Calculated properties

With r²SCAN, we obtain for cubic F6 In2 Mn1 Zn1 (Fm-3m) (-1% (110) biaxial strain) a lowest zone-center optical phonon frequency (negative if imaginary) of -40.77 cm⁻¹.

Calculations on hexagonal Al3 Cu1 Y3 Zn2 (P-62m) with BLYP yield a calculated band gap of 0.00 eV.